DFT results

At the PBEsol level, BaPbTi2O6 (Pmm2, No. 25) ((010) in-plane biaxial strain of +0.8%) shows a longest distance from Pb to its first shell of neighbours of 2.819 Å and a strain normal to the (010) plane of -0.520 %.
According to PBEsol, PbAl2ZrO6 (Imm2) has a longest distance from Pb to its first shell of neighbours of 2.535 Å.
At the r2SCAN level, PbSnSSe (Amm2) (at 4 GPa) shows a longest distance from Pb to its first shell of neighbours of 2.954 Å and a change in volume of -8.992 %.
At the rev-vdW-DF2 level, Pb2SnO3 (P2_1/m, No. 11) (ε_[100] = -2.4%, uniaxial) shows a longest distance from Pb to its first shell of neighbours of 2.378 Å and a mean transverse strain of 0.295 %.
At the PBEsol level, alpha-PbF2 (Pnma) shows a longest distance from Pb to its first shell of neighbours of 2.605 Å.
At the PBEsol level, PbZrO3 (lead zirconate) (Amm2, No. 38) ((100) in-plane biaxial strain of -3%) shows a longest distance from Pb to its first shell of neighbours of 2.651 Å and a strain normal to the (100) plane of 2.112 %.
According to PBEsol, HgPb2Sn (Cm, No. 8) (at 3 GPa) has a longest distance from Pb to its first shell of neighbours of 3.473 Å and a change in volume of -5.183 %.
According to PBEsol, SnPbGe2 (Pmm2, No. 25) has a longest distance from Pb to its first shell of neighbours of 2.867 Å.
At the PBE level, Sr4PdPb (Pmn2_1, No. 31) (ε_[010] = -1.2%, uniaxial) shows a longest distance from Pb to its first shell of neighbours of 3.873 Å and a mean transverse strain of 0.362 %.
At the PBE level, Pb4Ti2Sb2O13 (Imm2, No. 44) ((100) in-plane biaxial strain of +1.5%) shows a longest distance from Pb to its first shell of neighbours of 3.050 Å and a strain normal to the (100) plane of -0.931 %.
At the r2SCAN level, Ba2PbTiO6 (Pmm2, No. 25) (ε_[100] = -3.6%, uniaxial) shows a longest distance from Pb to its first shell of neighbours of 2.220 Å and a mean transverse strain of 1.251 %.
At the PBE level, SnPbGeSi3N8 (Pm, No. 6) ((001) in-plane biaxial strain of +2%) shows a longest distance from Pb to its first shell of neighbours of 2.192 Å and a strain normal to the (001) plane of -1.427 %.
According to PBE, Pb2ZrTiO6 (PZT 50/50) (Pmm2, No. 25) (ε_[001] = +1%, uniaxial) has a longest distance from Pb to its first shell of neighbours of 2.552 Å and a mean transverse strain of -0.242 %.
According to PBEsol, Pb3HfNb2O9 (Cmmm, No. 65) ((001) in-plane biaxial strain of -1%) has a longest distance from Pb to its first shell of neighbours of 2.888 Å and a strain normal to the (001) plane of 0.631 %.
According to PBE, PbTiO3 (lead titanate) (Amm2, No. 38) ((100) in-plane biaxial strain of -2%) has a longest distance from Pb to its first shell of neighbours of 2.629 Å and a strain normal to the (100) plane of 1.536 %.
According to r2SCAN, BaPbO3 (barium metaplumbate) (Imma, No. 74) (ε_[100] = +1%, uniaxial) has a longest distance from Pb to its first shell of neighbours of 2.184 Å and a mean transverse strain of -0.240 %.
At the r2SCAN level, Pb3Zr2TiO9 (Amm2, No. 38) ((100) in-plane biaxial strain of -3%) shows a longest distance from Pb to its first shell of neighbours of 2.728 Å and a strain normal to the (100) plane of 2.458 %.
According to PBEsol, PdZnPb8 (C222, No. 21) ((010) in-plane biaxial strain of +2.4%) has a longest distance from Pb to its first shell of neighbours of 3.052 Å and a strain normal to the (010) plane of -2.993 %.
At the PBE level, Pb3SnS2Se2 (Pmmm, No. 47) shows a longest distance from Pb to its first shell of neighbours of 3.082 Å.
According to r2SCAN, Cu2PbO2 (C2/c, No. 15) ((010) in-plane biaxial strain of -1.5%) has a longest distance from Pb to its first shell of neighbours of 2.471 Å and a strain normal to the (010) plane of 2.172 %.
At the PBEsol level, alpha-lead dioxide ((100) in-plane biaxial strain of -1%) shows a longest distance from Pb to its first shell of neighbours of 2.247 Å and a strain normal to the (100) plane of 1.070 %.
At the PBE level, SnGe6Pb (Pm, No. 6) ((100) in-plane biaxial strain of -1%) shows a longest distance from Pb to its first shell of neighbours of 2.734 Å and a strain normal to the (100) plane of 0.524 %.
At the PBEsol level, Pb2HfTiO6 (Pmm2, No. 25) ((100) in-plane biaxial strain of +0.5%) shows a longest distance from Pb to its first shell of neighbours of 2.896 Å and a strain normal to the (100) plane of -0.351 %.
At the PBEsol level, SiPbN2F2 (Cmmm, No. 65) (at 2.5 GPa) shows a longest distance from Pb to its first shell of neighbours of 2.013 Å and a change in volume of -1.605 %.